Calculated properties

[r²SCAN+rVV10] Si₀.₅Ge₀.₅(100)-2×1 capped with one H per dimer atom, etch step (*Ge)(*GeH)(*Si)SiH + HF(g) → (*Ge)(*Si)SiHF + *GeH2 (HF breaking the Si-Ge dimer bond), site with one Si atom initially bonded to one H (1.49 Å), one Si (2.36 Å) and two Ge (2.40, 2.45 Å), 1.22 nm² surface cell (remark: one random arrangement of the alloy): ZPVE correction to the activation barrier from the adsorbed state = -0.06 eV, ΔZPE‡ (separated reactants → TS) = -0.02 eV, zero-point correction to the adsorption energy before reaction = 0.04 eV, ZPVE correction to ΔE_rxn (product relative to separated reactants) = 0.03 eV
[r²SCAN+rVV10] Cl-covered Si(001)-2×1, reaction GeH2(g) + Cl* → GeH2Cl* (insertion in a surface bond) at a surface Si atom, 2.36 nm² simulation cell: difference in zero-point energy between the transition state and the adsorbed state = 0.00 eV, difference in zero-point energy between the transition state and the separated reactants = 0.10 eV, zero-point energy correction to the adsorption energy before reaction = 0.10 eV, ZPE(product) − ZPE(separated reactants) = 0.15 eV
[r²SCAN+rVV10] α-quartz SiO2(0001) with 9.7 geminal silanols per nm², etch step (*O)2Si(OH)2 + HCl(g) → (*O)2SiCl(OH) + H2O(g) (HCl replacing OH), 1.44 nm² cell (remark: the saddle may be that of another motion): ZPVE correction to the activation barrier from the adsorbed state = 0.11 eV, ΔZPE‡ (separated reactants → TS) = 0.16 eV